Relaxed structures from a DFT study of interstitial Si in GaAl3P4 (P-43m)

They can include metastable forms and reference structures, such as a clean host or a free molecule. Learned potentials proposed many of the starting structures, and made any amorphous part.

A periodic cell (Al18Ga6P24Si, charge +2), relaxed in r2SCAN with forces of up to 0.11 eV/Å left:
49
Lattice="-5.4726 -5.4726 5.4726 -5.4726 5.4726 5.4726 -5.4726 0 -10.9453" pbc="T T T"
P -6.881 1.349 -6.839
Al -8.221 -2.723 -5.587
Ga -5.414 0.068 -5.527
Al -8.229 2.735 -5.484
P -9.587 -4.123 -4.113
P -6.83 -1.345 -4.114
P -9.604 1.388 -4.127
P -4.102 1.366 -4.075
Al -10.962 2.741 -2.753
Si -8.204 -2.75 -2.738
Al -11.068 -2.734 -2.744
Al -2.722 -0.007 -2.719
Al -8.208 0.131 -2.741
P -9.583 -1.347 -1.369
P -12.316 1.362 -1.396
P -9.593 4.058 -1.352
P -4.088 -1.348 -1.338
P -6.817 1.387 -1.348
Ga -5.461 0.007 0.012
Ga -11.002 0.065 0.05
Al -8.193 2.734 0.01
Al -8.203 -2.723 0.113
P -12.297 -1.41 1.348
P -1.391 -1.375 1.376
P -6.817 -1.348 1.39
P -9.544 1.345 1.364
P -4.11 1.376 1.367
P -6.856 4.098 1.383
Al -5.477 -2.755 2.737
Al -13.685 -0.13 2.734
Al -2.762 -0.003 2.713
Al -10.827 2.742 2.742
Al -5.476 2.731 2.736
Al -10.933 -2.731 2.752
Al -8.189 -0.003 2.76
P -6.841 -4.108 4.107
P -9.559 -1.376 4.098
P -4.134 -1.349 4.081
P -12.304 1.35 4.109
P -6.841 1.378 4.105
Ga -5.538 5.393 5.411
Al -8.214 -2.751 5.473
Ga -10.881 -0.079 5.539
Ga -5.487 0.008 5.458
Al -8.21 2.721 5.476
P -6.86 -1.346 6.811
P -9.581 1.365 6.845
Al -8.227 -0.009 8.195
P -9.569 -1.376 9.562

A periodic cell (Al18Ga6P24Si, charge +4), relaxed in r2SCAN:
49
Lattice="-5.4726 -5.4726 5.4726 -5.4726 5.4726 5.4726 -5.4726 0 -10.9453" pbc="T T T"
Al -8.137 -0.119 -8.247
P -6.732 1.44 -6.9
P -9.517 -1.388 -6.84
Ga -10.803 0.091 -5.573
Al -8.128 -2.698 -5.459
Ga -10.987 -5.385 -5.388
Ga -5.296 -0.099 -5.36
Al -8.142 2.785 -5.329
P -9.523 -4.062 -4.06
P -6.78 -1.366 -4.09
P -9.525 1.354 -4.089
P -12.235 4.053 -4.128
P -12.192 -1.43 -4.041
Al -2.696 -0.005 -2.751
Si -10.775 -2.726 -2.723
Al -8.142 -0.009 -2.749
Al -13.616 0.138 -2.705
Al -10.88 2.737 -2.71
P -15.002 -1.364 -1.362
P -9.538 -1.397 -1.389
P -4.039 -1.37 -1.384
P -6.812 1.371 -1.372
P -9.514 4.103 -1.376
P -12.241 1.386 -1.327
Ga -5.526 -0.102 -0.109
Al -8.14 -2.777 -0.005
Ga -10.896 -0.002 0.016
Al -8.169 2.719 0.006
P -6.82 4.122 1.339
P -9.525 -4.077 1.383
P -6.803 -1.377 1.364
P -12.247 -1.325 1.409
P -9.52 1.351 1.356
P -4.05 1.378 1.379
Al -5.406 -2.734 2.694
Al -8.181 -0.022 2.712
Al -10.876 2.711 2.731
Al -5.591 2.743 2.736
Al -2.746 2.741 2.74
Al -10.901 -2.741 2.758
Al -13.606 0.018 2.799
P -6.757 -4.119 4.058
P -9.529 -1.363 4.107
P -6.839 1.335 4.115
P -12.235 1.373 4.115
Al -8.147 -2.765 5.339
Ga -10.894 -0.01 5.47
Al -8.183 2.732 5.458
P -9.521 1.358 6.821

A periodic cell (Al18Ga6P24Si), relaxed in r2SCAN:
49
Lattice="-5.4726 -5.4726 5.4726 -5.4726 5.4726 5.4726 -5.4726 0 -10.9453" pbc="T T T"
P -6.752 1.281 -6.964
Al -8.038 -2.669 -5.598
Ga -5.411 -0.006 -5.533
Al -8.059 2.642 -5.55
Si -9.81 4.885 -4.794
P -6.783 -1.316 -4.152
P -9.518 1.36 -4.19
P -9.24 -3.978 -4.087
Al -10.765 3.011 -3.024
Al -10.873 -2.767 -2.819
Al -5.496 -2.728 -2.766
Al -8.195 0.008 -2.785
Al -2.875 0.011 -2.791
Al -13.56 0.06 -2.742
P -12.143 1.488 -1.523
P -14.829 -1.407 -1.417
P -9.552 -1.368 -1.425
P -4.181 -1.355 -1.374
P -6.857 1.388 -1.388
P -9.485 4.137 -1.373
P -6.789 -4.064 -1.304
Ga -10.929 0.033 -0.087
Al -8.205 -2.699 -0.012
Ga -5.527 0.025 0.012
Ga -0.935 -0.034 0.031
Al -8.222 2.719 0.011
P -9.611 -4.057 1.306
P -12.258 -1.36 1.305
P -6.862 -1.353 1.398
P -9.592 1.363 1.36
P -4.196 1.429 1.404
P -6.914 4.099 1.42
P -1.85 -1.571 1.49
Al -10.946 -2.721 2.718
Al -5.486 -2.739 2.755
Al -13.533 0.019 2.783
Al -8.236 0.019 2.75
Al -2.901 0.03 2.794
Al -5.525 2.796 2.821
P -7.11 -3.968 4.003
P -9.656 -1.313 4.111
P -6.892 1.383 4.146
P -4.166 -1.378 4.157
Al -8.446 2.607 5.444
Al -8.342 -2.643 5.508
Ga -11.021 -0.027 5.536
Ga -5.501 0.003 5.495
P -6.832 -1.388 6.828
P -9.668 1.26 6.909

A periodic cell (Al18Ga6P24Si, charge -2), relaxed in r2SCAN:
49
Lattice="-5.4726 -5.4726 5.4726 -5.4726 5.4726 5.4726 -5.4726 0 -10.9453" pbc="T T T"
Si -6.107 0.573 -9.943
P -6.856 -1.474 -9.192
Al -8.248 0.036 -8.122
P -9.601 -1.387 -6.812
P -6.904 1.41 -6.745
Al -8.271 -2.789 -5.454
Ga -10.944 -0.01 -5.467
Ga -5.55 0 -5.466
Al -8.245 2.801 -5.404
P -4.151 1.352 -4.171
P -6.888 -1.411 -4.1
P -12.268 -1.349 -4.09
P -9.592 1.374 -4.073
P -9.527 -4.099 -3.901
Al -2.736 -0.032 -2.873
Al -10.982 -2.73 -2.662
Al -8.225 -0.013 -2.733
Al -10.898 2.641 -2.551
P -4.109 -1.34 -1.453
P -6.845 1.39 -1.431
P -9.578 -1.353 -1.324
P -12.326 1.3 -1.275
P -9.563 4.089 -1.274
Ga -5.468 0.028 -0.104
Al -8.193 -2.743 0.007
Al -8.155 2.716 0.02
Ga -10.929 -0.018 0.078
P -6.803 -1.303 1.262
P -4.089 1.305 1.303
P -6.747 4.102 1.288
P -9.537 1.356 1.411
P -12.296 -1.364 1.45
Al -5.357 -2.646 2.538
Al -10.948 2.724 2.734
Al -5.403 2.708 2.673
Al -10.871 -2.726 2.758
Al -8.156 -0.057 2.758
Al -13.641 -0.027 2.853
P -6.963 -3.856 3.599
P -6.763 1.34 4.056
P -12.26 1.362 4.144
P -9.454 -1.447 4.16
Ga -6.165 4.929 4.454
Al -7.919 2.996 5.301
Ga -10.793 0.013 5.447
Al -7.954 -2.945 5.534
P -9.397 1.482 6.709
Al -8.18 0.042 8.149
P -9.466 -1.407 9.447

A periodic cell (Al18Ga6P24Si, charge -1, atomic moments summing to 0.5 μB), relaxed in r2SCAN with forces of up to 0.10 eV/Å left:
49
Lattice="-5.4726 -5.4726 5.4726 -5.4726 5.4726 5.4726 -5.4726 0 -10.9453" pbc="T T T"
Si -6.151 0.742 -10.052
Al -8.188 0.071 -8.179
P -9.551 -1.345 -6.847
P -6.826 1.39 -6.762
Al -8.223 -2.733 -5.486
Ga -10.931 -0.011 -5.478
Ga -5.471 0.001 -5.446
Al -8.192 2.753 -5.422
P -6.852 -1.385 -4.101
P -12.276 -1.33 -4.086
P -9.568 1.365 -4.093
P -4.084 1.351 -4.105
P -9.521 -4.06 -3.996
P -12.313 4.023 -3.883
Al -2.686 -0.037 -2.756
Al -10.951 -2.705 -2.679
Al -8.204 -0.004 -2.733
Al -10.887 2.675 -2.631
P -14.906 -1.454 -1.481
P -4.121 -1.36 -1.417
P -6.834 1.384 -1.404
P -9.562 -1.342 -1.333
P -12.304 1.344 -1.311
P -9.551 4.096 -1.318
Ga -5.485 -0.005 -0.066
Al -8.202 -2.743 0.003
Al -8.165 2.729 0.009
Ga -10.924 -0.004 0.052
P -6.823 -1.349 1.312
P -4.097 1.312 1.299
P -6.771 4.105 1.317
P -12.287 -1.367 1.42
P -9.54 1.368 1.391
Al -5.377 -2.659 2.626
Al -8.177 -0.043 2.742
Al -10.945 2.726 2.725
Al -5.413 2.686 2.67
Al -10.889 -2.733 2.752
Al -13.658 -0.02 2.789
P -6.857 -3.922 3.888
P -9.52 -1.39 4.136
P -6.786 1.325 4.061
P -12.294 1.373 4.112
Ga -6.178 4.638 4.524
Al -8.073 2.84 5.352
Al -8.114 -2.777 5.526
Ga -10.877 0.02 5.451
P -9.481 1.429 6.767
Al -8.181 0.047 8.18

A periodic cell (Al18Ga6P24Si, charge +3, atomic moments summing to 0.4 μB), relaxed in r2SCAN:
49
Lattice="-5.4726 -5.4726 5.4726 -5.4726 5.4726 5.4726 -5.4726 0 -10.9453" pbc="T T T"
Al -8.143 -0.117 -8.238
P -6.725 1.413 -6.88
P -9.52 -1.392 -6.841
Al -8.138 -2.704 -5.459
Ga -10.804 0.074 -5.537
Ga -10.976 -5.386 -5.399
Ga -5.321 -0.081 -5.401
Al -8.134 2.781 -5.348
P -9.533 -4.064 -4.055
P -12.197 -1.4 -4.056
P -6.781 -1.366 -4.097
P -9.508 1.371 -4.088
P -12.239 4.06 -4.124
Al -8.139 -0.009 -2.75
Si -10.799 -2.725 -2.724
Al -2.697 -0.006 -2.748
Al -13.619 0.133 -2.71
Al -10.876 2.742 -2.718
P -9.541 -1.393 -1.389
P -4.037 -1.38 -1.386
P -15.002 -1.345 -1.351
P -6.8 1.354 -1.372
P -9.5 4.092 -1.374
P -12.241 1.393 -1.331
Ga -5.504 -0.102 -0.088
Al -8.153 -2.775 0
Ga -10.889 0.004 0.011
Al -8.154 2.716 0.001
P -6.813 4.123 1.343
P -9.529 -4.097 1.382
P -6.809 -1.384 1.363
P -12.239 -1.326 1.404
P -9.513 1.355 1.356
P -4.068 1.357 1.364
Al -5.416 -2.735 2.707
Al -8.173 -0.019 2.717
Al -10.879 2.718 2.726
Al -5.571 2.741 2.74
Al -2.75 2.731 2.737
Al -10.899 -2.747 2.753
Al -13.608 0.012 2.791
P -6.774 -4.109 4.073
P -9.536 -1.356 4.103
P -6.822 1.332 4.117
P -12.244 1.378 4.112
Al -8.157 -2.753 5.358
Ga -10.896 -0.001 5.469
Al -8.17 2.728 5.458
P -9.526 1.372 6.822

A periodic cell (Al18Ga6P24Si, charge +2), relaxed in r2SCAN with forces of up to 0.18 eV/Å left:
49
Lattice="-5.4726 -5.4726 5.4726 -5.4726 5.4726 5.4726 -5.4726 0 -10.9453" pbc="T T T"
Al -8.202 -0.026 -8.202
P -9.588 -1.397 -6.805
P -6.869 1.288 -6.789
P -9.565 4.07 -6.839
Al -8.1 -2.88 -5.534
Ga -5.44 -0.037 -5.457
Al -8.197 2.712 -5.477
Si -9.664 -1.265 -4.229
P -9.576 -4.136 -4.112
P -12.278 -1.392 -4.122
P -6.85 -1.393 -4.101
P -9.583 1.301 -4.113
P -4.105 1.361 -4.105
Al -2.746 -0.013 -2.745
Al -10.955 2.715 -2.733
Al -10.992 -2.861 -2.64
Al -8.091 0.044 -2.611
P -9.565 -1.403 -1.371
P -4.137 -1.357 -1.387
P -12.264 1.276 -1.417
P -9.58 4.074 -1.383
P -6.785 1.419 -1.306
Al -8.176 -2.779 0.007
Ga -10.941 -0.053 0.012
Ga -5.458 -0.011 0.023
Al -8.215 2.746 0.016
P -9.601 1.359 1.339
P -12.319 -1.406 1.372
P -6.832 -1.381 1.375
P -4.085 1.353 1.391
P -6.848 4.12 1.355
Al -5.508 -2.79 2.745
Al -10.915 -2.731 2.743
Al -8.254 -0.027 2.686
Al -5.458 2.774 2.682
Al -13.664 -0.029 2.75
Al -10.949 2.694 2.755
P -6.974 1.493 3.969
P -6.849 -4.149 4.106
P -9.554 -1.372 4.117
P -12.307 1.339 4.104
Ga -5.69 0.173 5.27
Al -8.203 -2.785 5.446
Ga -10.943 -0.013 5.468
Al -8.271 2.775 5.479
Ga -5.486 5.435 5.457
P -9.574 1.358 6.845
P -6.845 4.073 6.847
Al -8.222 -0.025 8.197

A periodic cell (Al18Ga6P24Si, charge +1, atomic moments summing to 0.5 μB), relaxed in r2SCAN with forces of up to 0.21 eV/Å left:
49
Lattice="-5.4726 -5.4726 5.4726 -5.4726 5.4726 5.4726 -5.4726 0 -10.9453" pbc="T T T"
P -6.795 1.291 -6.931
Al -8.114 -2.696 -5.563
Ga -5.455 -0.013 -5.497
Al -8.101 2.622 -5.541
Si -9.623 4.645 -4.605
P -9.556 1.344 -4.169
P -9.413 -4.048 -4.115
P -6.828 -1.349 -4.133
Al -10.845 2.862 -2.877
Al -10.941 -2.754 -2.776
Al -5.477 -2.71 -2.76
Al -8.214 -0.003 -2.77
Al -2.844 0.018 -2.8
Al -5.501 2.75 -2.75
Al -13.61 0.061 -2.747
P -12.216 1.445 -1.462
P -14.947 -1.369 -1.401
P -9.583 -1.372 -1.416
P -4.149 -1.335 -1.379
P -6.874 1.388 -1.396
P -9.531 4.137 -1.363
P -6.787 -4.029 -1.304
Ga -10.931 0.031 -0.059
Ga -0.623 0.046 -0.104
Al -8.229 -2.694 -0.005
Ga -5.523 0.035 -0.015
Al -8.217 2.733 0.004
P -9.627 -4.059 1.32
P -12.307 -1.335 1.315
P -1.643 -1.449 1.399
P -6.872 -1.329 1.362
P -9.593 1.379 1.356
P -4.175 1.418 1.379
P -6.888 4.115 1.395
Al -5.482 -2.693 2.696
Al -8.239 0.023 2.733
Al -2.862 0.024 2.752
Al -13.553 0.059 2.846
Al -5.544 2.755 2.779
P -7.044 -3.947 3.975
P -4.15 -1.379 4.119
P -9.651 -1.317 4.086
P -6.886 1.37 4.128
Al -8.356 2.671 5.433
Al -8.327 -2.651 5.488
Ga -10.988 -0.005 5.512
Ga -5.507 -0.011 5.474
P -6.858 -1.382 6.834
P -9.628 1.327 6.875

A periodic cell (Al18Ga6P24Si, charge +1, atomic moments summing to 0.5 μB), relaxed in r2SCAN with forces of up to 0.26 eV/Å left:
49
Lattice="-5.4726 -5.4726 5.4726 -5.4726 5.4726 5.4726 -5.4726 0 -10.9453" pbc="T T T"
Ga -5.476 -0.002 -10.887
Al -8.156 0.02 -8.101
P -9.595 -1.352 -6.816
P -6.806 1.402 -6.782
Al -8.236 -2.74 -5.465
Ga -5.453 0.008 -5.458
Al -8.22 2.772 -5.481
P -9.688 1.45 -4.197
P -9.586 -4.095 -4.072
P -12.316 -1.342 -4.09
P -6.864 -1.34 -4.129
Al -8.376 0.072 -2.904
Al -5.535 -2.754 -2.744
Al -10.957 -2.723 -2.729
Al -2.732 0.042 -2.735
Al -10.988 2.756 -2.723
P -6.988 1.46 -1.544
P -9.603 -1.317 -1.385
P -12.347 1.387 -1.37
P -9.599 4.103 -1.366
P -4.082 -1.372 -1.349
P -15.068 -1.328 -1.344
Si -6.555 -0.756 -1.13
Al -8.195 -2.711 -0.051
Ga -10.993 0.02 -0.013
Al -8.265 2.736 0.014
Ga -5.039 -0.183 0.581
P -9.549 -4.082 1.352
P -12.331 -1.349 1.36
P -1.405 -1.343 1.404
P -9.616 1.366 1.369
P -6.88 4.092 1.379
P -6.858 -1.438 1.518
P -3.976 1.524 1.558
Al -10.932 -2.715 2.671
Al -13.697 -0.012 2.744
Al -5.454 -2.803 2.829
Al -8.268 0.026 2.763
Al -5.53 2.798 2.812
P -9.599 -1.387 4.109
P -12.319 1.33 4.114
P -6.896 1.38 4.104
P -6.857 -4.135 4.167
Ga -5.529 0.012 5.447
Al -8.18 -2.691 5.469
Ga -10.964 -0.028 5.49
Al -8.217 2.714 5.54
P -9.607 1.351 6.858
Al -8.227 0.008 8.217

A periodic cell (Al18Ga6P24Si), relaxed in r2SCAN:
49
Lattice="-5.4726 -5.4726 5.4726 -5.4726 5.4726 5.4726 -5.4726 0 -10.9453" pbc="T T T"
Al -7.921 0.159 -8.474
P -9.438 -1.219 -6.971
P -6.712 1.368 -6.829
Al -8.139 -2.567 -5.546
Ga -10.884 -0.004 -5.529
Al -8.118 2.629 -5.466
Ga -5.381 0.018 -5.446
Ga -10.972 4.535 -5.433
Si -11.544 -4.321 -4.836
P -9.465 -3.796 -4.063
P -12.304 -1.278 -4.107
P -6.771 -1.31 -4.094
P -9.537 1.331 -4.103
Al -5.456 -2.714 -2.735
Al -10.924 -2.591 -2.665
Al -8.167 0.009 -2.72
Al -2.683 0.032 -2.687
Al -10.899 2.565 -2.629
P -6.881 -4.071 -1.397
P -4.064 -1.376 -1.363
P -6.823 1.396 -1.375
P -9.569 4.108 -1.402
P -9.555 -1.274 -1.3
P -12.334 1.322 -1.27
Ga -5.462 0.006 -0.053
Al -8.201 -2.698 0.001
Al -8.213 2.746 -0.014
Ga -10.956 0.001 0.084
P -6.823 -1.322 1.325
P -4.087 1.373 1.258
P -9.518 -4.073 1.404
P -12.34 -1.378 1.385
P -9.579 1.401 1.371
P -6.868 4.094 1.385
Al -5.477 2.636 2.639
Al -10.94 -2.714 2.741
Al -5.382 -2.588 2.688
Al -13.716 0.042 2.69
Al -8.214 0.008 2.693
P -6.855 -3.826 4.026
P -3.97 3.862 3.97
P -9.632 -1.28 4.075
P -6.832 1.33 4.061
Al -8.313 2.548 5.426
Al -8.266 -2.593 5.454
Ga -11.048 -0.006 5.453
P -9.69 1.306 6.844
P -7.017 3.617 7.009
Al -8.226 0.056 8.217

A periodic cell (Al18Ga6P24Si, atomic moments summing to 0.9 μB), relaxed in r2SCAN with forces of up to 0.12 eV/Å left:
49
Lattice="-5.4726 -5.4726 5.4726 -5.4726 5.4726 5.4726 -5.4726 0 -10.9453" pbc="T T T"
Al -8.04 0.136 -8.338
P -9.403 3.933 -6.97
P -9.467 -1.249 -6.915
P -6.736 1.383 -6.799
Al -8.157 -2.627 -5.528
Ga -10.891 0.017 -5.51
Ga -5.395 0.015 -5.432
Al -8.135 2.69 -5.441
Si -11.614 -4.407 -4.721
P -9.496 -3.922 -4.08
P -12.272 -1.294 -4.105
P -6.797 -1.335 -4.095
P -9.53 1.351 -4.098
P -12.419 3.805 -3.965
Al -5.46 -2.725 -2.74
Al -10.907 -2.624 -2.661
Al -8.167 0.013 -2.72
Al -2.65 -0.02 -2.658
Al -13.661 0.055 -2.745
Al -10.883 2.64 -2.67
P -6.869 -4.072 -1.39
P -4.087 -1.382 -1.364
P -6.816 1.399 -1.376
P -9.559 4.11 -1.374
P -9.537 -1.296 -1.305
P -12.303 1.353 -1.31
Al -8.197 -2.719 0.021
Ga -5.473 -0.007 -0.047
Al -8.193 2.749 -0.005
Ga -10.937 0.013 0.06
P -6.821 -1.339 1.35
P -4.093 1.354 1.274
P -9.505 -4.103 1.425
P -12.306 -1.363 1.396
P -9.559 1.398 1.374
P -6.827 4.1 1.368
Al -10.91 -2.718 2.745
Al -5.371 -2.612 2.699
Al -13.699 0.015 2.72
Al -8.196 0.011 2.716
Al -5.434 2.674 2.655
P -6.831 -3.868 4.056
P -9.598 -1.295 4.097
P -6.814 1.356 4.074
Ga -5.951 4.542 4.898
Al -8.263 2.632 5.447
Al -8.247 -2.615 5.49
Ga -11.004 0.015 5.454
P -9.633 1.333 6.844

A periodic cell (Al18Ga6P24Si, charge -1, atomic moments summing to 0.4 μB), relaxed in r2SCAN:
49
Lattice="-5.4726 -5.4726 5.4726 -5.4726 5.4726 5.4726 -5.4726 0 -10.9453" pbc="T T T"
P -6.892 1.318 -6.803
Al -8.174 -2.862 -5.479
Al -8.167 2.836 -5.532
Ga -5.515 -0.02 -5.447
P -9.572 -4.19 -4.12
P -6.863 -1.423 -4.126
P -4.14 1.357 -4.127
P -9.462 1.588 -4.055
Al -2.778 -0.053 -2.791
Al -8.253 -0.028 -2.801
Al -5.506 2.716 -2.765
Al -10.931 -2.897 -2.699
Al -10.96 2.804 -2.722
P -6.861 -4.092 -1.437
P -9.604 -1.401 -1.421
P -4.222 -1.303 -1.399
P -12.245 1.332 -1.399
P -6.928 1.367 -1.42
P -9.601 4.13 -1.334
Al -8.246 -2.766 -0.047
Ga -10.863 0.021 0.011
Ga -5.612 -0.01 -0.044
Al -8.252 2.713 0.005
P -6.859 4.17 1.241
P -6.865 -1.445 1.317
P -12.27 -1.336 1.339
P -1.42 -1.311 1.392
P -9.473 1.28 1.437
P -4.241 1.284 1.369
Al -5.49 -2.855 2.646
Al -5.436 2.902 2.601
Al -13.675 -0.047 2.731
Al -10.919 2.696 2.686
Al -2.84 0.002 2.778
Al -7.975 -0.145 2.956
P -7.043 1.865 3.855
P -6.881 -4.188 4.044
P -4.076 -1.606 4.055
P -9.609 -1.438 4.091
Si -6.134 -1.052 4.879
Al -8.325 -2.917 5.437
Ga -10.966 0.006 5.353
Ga -5.49 5.438 5.42
Al -8.321 2.885 5.474
Ga -5.914 1.03 5.747
P -9.57 1.321 6.726
P -6.954 -1.753 6.909
Al -8.078 0.03 8.043
P -9.511 -1.297 9.477

A periodic cell (Al18Ga6P24Si, charge -2), relaxed in r2SCAN:
49
Lattice="-5.4726 -5.4726 5.4726 -5.4726 5.4726 5.4726 -5.4726 0 -10.9453" pbc="T T T"
P -6.794 -1.262 -9.565
P -9.597 -1.239 -6.759
P -6.864 1.423 -6.842
Al -8.217 -2.701 -5.511
Ga -5.492 0.05 -5.511
Al -8.244 2.769 -5.451
Ga -10.878 -5.405 -5.437
Ga -10.993 0.044 -5.375
P -6.866 -1.302 -4.156
P -9.526 -4.043 -4.056
P -12.317 -1.378 -4.086
P -9.613 1.426 -4.066
Al -2.477 0.21 -3.014
Al -5.42 -2.571 -2.785
Al -8.247 0.025 -2.756
Al -5.497 2.729 -2.785
Al -10.942 -2.688 -2.713
Al -11.012 2.76 -2.715
P -4.013 -1.158 -1.522
P -12.487 1.349 -1.496
P -6.862 -3.844 -1.434
P -9.638 -1.275 -1.358
P -6.864 1.374 -1.409
P -9.595 4.125 -1.369
Ga -11.118 0.054 -0.062
Al -8.234 -2.609 0.023
Ga -5.444 0.027 -0.042
Al -8.318 2.625 -0.039
P -9.613 -4.044 1.285
P -9.732 1.36 1.333
P -12.367 -1.344 1.383
P -6.893 -1.2 1.381
P -4.092 1.364 1.37
P -7.082 3.69 1.54
Al -2.747 0.027 2.745
Al -5.536 -2.517 2.804
Al -13.65 0.052 2.796
Al -8.299 0.103 2.761
Al -5.474 2.653 2.809
P -9.528 -1.487 3.988
P -6.759 -4.058 4.128
P -4.144 4.105 4.143
P -6.891 1.37 4.2
Al -8.162 2.991 5.37
Al -8.192 -2.736 5.462
Ga -10.421 -0.955 6.135
Si -11.516 1.071 6.077
P -9.521 1.88 6.875
Al -8.545 -0.1 7.908

A periodic cell (Al18Ga6P24Si, charge +2), relaxed in r2SCAN with forces of up to 0.17 eV/Å left:
49
Lattice="-5.4726 -5.4726 5.4726 -5.4726 5.4726 5.4726 -5.4726 0 -10.9453" pbc="T T T"
P -6.804 1.304 -6.931
Al -8.121 2.606 -5.579
Al -8.211 -2.713 -5.513
Ga -5.487 -0.007 -5.479
Si -9.605 4.275 -4.282
P -9.593 -4.128 -4.149
P -6.868 -1.361 -4.124
P -9.597 1.373 -4.145
Al -10.973 -2.717 -2.765
Al -5.466 -2.685 -2.755
Al -8.219 0.014 -2.751
Al -2.809 0.024 -2.804
Al -10.996 2.69 -2.701
Al -5.516 2.743 -2.741
P -9.606 -1.356 -1.409
P -4.111 -1.325 -1.379
P -12.346 1.354 -1.364
P -6.869 1.386 -1.392
P -9.583 4.119 -1.386
P -6.805 -3.997 -1.318
Al -8.244 -2.674 0
Ga -10.945 0.015 -0.022
Ga -5.497 0.041 -0.031
Al -8.205 2.739 -0.009
P -9.63 -4.06 1.322
P -12.37 -1.341 1.336
P -6.871 -1.301 1.333
P -1.375 -1.349 1.321
P -9.607 1.4 1.346
P -4.133 1.409 1.353
P -6.861 4.137 1.361
Al -5.487 -2.657 2.659
Al -8.247 0.03 2.708
Al -2.784 0.012 2.693
Al -5.535 2.73 2.73
Al -13.589 0.105 2.864
P -6.995 -3.939 3.954
P -4.123 -1.36 4.081
P -9.645 -1.312 4.062
P -6.879 1.368 4.086
Ga -5.735 -5.276 5.269
Ga -5.515 0.001 5.431
Al -8.238 2.734 5.424
Al -8.302 -2.654 5.453
Ga -10.96 0.034 5.48
P -6.872 -1.361 6.822
P -9.586 1.395 6.842
Al -8.216 0.026 8.192
P -9.6 -1.346 9.593

A periodic cell (Al18Ga6P24Si, charge +2), relaxed in r2SCAN with forces of up to 0.16 eV/Å left:
49
Lattice="-5.4726 -5.4726 5.4726 -5.4726 5.4726 5.4726 -5.4726 0 -10.9453" pbc="T T T"
P -6.856 1.339 -6.871
Al -8.28 -2.679 -5.501
Ga -5.494 -0.025 -5.523
Al -8.211 2.704 -5.533
P -4.109 1.351 -4.15
P -9.577 -4.095 -4.13
P -6.852 -1.388 -4.132
P -9.566 1.371 -4.115
Al -10.982 -2.771 -2.754
Al -8.203 -0.006 -2.766
Al -2.725 -0.012 -2.757
Al -10.937 2.793 -2.825
Al -5.519 2.633 -2.68
P -12.453 1.512 -1.537
P -9.584 -1.376 -1.364
P -4.111 -1.382 -1.418
P -6.87 1.309 -1.354
P -9.571 4.087 -1.4
Ga -11.173 0.194 -0.231
Al -8.099 -2.869 -0.095
Ga -5.447 -0.021 -0.02
Al -8.197 2.732 -0.04
Si -9.666 -1.245 1.191
P -12.284 -1.375 1.313
P -6.857 -1.377 1.336
P -1.377 -1.333 1.316
P -9.584 1.319 1.321
P -4.109 1.375 1.333
P -6.848 4.086 1.34
Al -5.482 -2.761 2.722
Al -13.699 -0.009 2.692
Al -2.749 0.002 2.693
Al -10.957 2.73 2.705
Al -5.446 2.757 2.707
Al -8.1 0.057 2.829
P -12.264 1.288 4.02
P -6.841 -4.116 4.07
P -9.569 -1.388 4.071
P -4.144 -1.337 4.052
P -6.791 1.436 4.13
Al -8.18 -2.761 5.449
Ga -10.94 -0.036 5.453
Ga -5.467 0.008 5.462
Al -8.219 2.763 5.454
P -6.834 -1.366 6.82
P -9.605 1.378 6.781
Al -8.259 -0.009 8.126
P -9.56 -1.355 9.556
Ga -10.944 0.011 10.906

A periodic cell (Al18Ga6P24Si, charge +1, atomic moments summing to 0.5 μB), relaxed in r2SCAN with forces of up to 0.21 eV/Å left:
49
Lattice="-5.4726 -5.4726 5.4726 -5.4726 5.4726 5.4726 -5.4726 0 -10.9453" pbc="T T T"
P -6.779 -1.287 -9.518
Al -8.186 0.031 -8.16
P -9.543 -1.357 -6.809
P -6.834 1.406 -6.804
Al -8.232 2.745 -5.451
Ga -10.913 -5.418 -5.44
Al -8.178 -2.714 -5.436
Ga -10.907 -0.004 -5.426
Ga -5.488 0.027 -5.444
P -9.541 -4.074 -4.064
P -12.281 -1.356 -4.063
P -6.822 -1.344 -4.067
P -9.566 1.381 -4.063
P -4.119 1.391 -4.06
Al -10.925 -2.731 -2.701
Al -5.411 -2.69 -2.731
Al -13.654 0.003 -2.723
Al -8.199 0.011 -2.707
Al -2.768 0.064 -2.668
Al -5.524 2.745 -2.721
Al -10.933 2.755 -2.707
P -12.317 1.388 -1.357
P -6.838 -4.049 -1.332
P -9.552 -1.374 -1.341
P -15.039 -1.324 -1.345
P -4.099 -1.321 -1.299
P -6.858 1.383 -1.311
P -9.583 4.12 -1.314
Ga -10.988 -0.038 -0.019
Ga -5.481 0.033 0.049
Al -8.22 -2.693 0.099
Al -8.32 2.655 0.071
P -12.335 -1.369 1.375
P -6.843 -1.324 1.424
P -9.658 1.298 1.379
P -4.098 1.378 1.416
P -7.003 3.962 1.559
Al -13.688 -0.022 2.748
Al -5.488 -2.678 2.782
Al -8.192 0.087 2.766
Al -5.43 2.728 2.806
P -6.838 -4.061 4.139
P -9.547 -1.357 4.141
P -6.796 1.382 4.178
Si -9.982 0.996 4.735
Ga -11.83 -0.873 4.928
Al -8.107 2.843 5.532
Al -8.184 -2.732 5.569
P -9.53 1.46 6.898
